Simulation summary

crystal, space group, functional, remark, result
SrCuAgTe2, I-4m2, DFT-HSE06, -, highest zone-center phonon frequency of the computed cell 144.9 cm-1; excess enthalpy over a mechanical mixture of I4/mmm SrAg2Te2 and I4/mmm SrCu2Te2 29.11 meV/atom
WCo3, I4/mmm, DFT-r2SCAN, doubtful, highest zone-center phonon frequency of the computed cell 283.5 cm-1
MgBe2S3, "Cc, #9", DFT-r2SCAN, -, highest zone-center phonon frequency of the computed cell 559.6 cm-1
half-Heusler ZrRhBi, -, DFT-PBEsol, -, highest zone-center phonon frequency of the computed cell 199.5 cm-1
ScFeAu4, "P4/mmm, #123", PET-OMat-S (machine-learned potential), -, highest zone-center phonon frequency of the computed cell 245.2 cm-1
KRb3Br2Cl2F4, "Amm2, #38", DFT-r2SCAN, -, highest zone-center phonon frequency of the computed cell 360.4 cm-1; excess enthalpy over a mechanical mixture of Amm2 KRb3Cl4F4 and Amm2 KRb3Br4F4 -6.063 meV/atom
LaYIn2Sc4Te4, "I4mm, #107", PET-OMAD-S (machine-learned potential), -, highest zone-center phonon frequency of the computed cell 266.3 cm-1
LaSO3Cl, "P2_1/m, #11", r2SCAN+D3(BJ)-ATM, -, highest zone-center phonon frequency of the computed cell 1013 cm-1
NaAgLi2ZrO4, "Cm, #8", MACE-MPA-0 (machine-learned potential), -, highest zone-center phonon frequency of the computed cell 572.9 cm-1
K2TaNbO6, "Imm2, #44", DFT-r2SCAN, -, highest zone-center phonon frequency of the computed cell 914.1 cm-1
Pt3Se4TeS, "Cm, #8", r2SCAN+D3(BJ), -, highest zone-center phonon frequency of the computed cell 289.1 cm-1; excess enthalpy over a mechanical mixture of C2/m Pt3Se4Te2 and C2/m Pt3Se4S2 7.607 meV/atom
KC2N2Br, "C2/m, #12", DFT-PBEsol, -, highest zone-center phonon frequency of the computed cell 2140 cm-1
roquesite (CuInS2), -, DFT-r2SCAN, -, highest zone-center phonon frequency of the computed cell 319.9 cm-1
Rb3Na3As2, "R-3m, #166", DFT-HSE06, -, highest zone-center phonon frequency of the computed cell 275.3 cm-1
Cu5AuAs2, "I4/mmm, #139", DFT-r2SCAN, -, highest zone-center phonon frequency of the computed cell 335.1 cm-1
KInI2, "R3m, #160", DFT-r2SCAN, -, highest zone-center phonon frequency of the computed cell 112.6 cm-1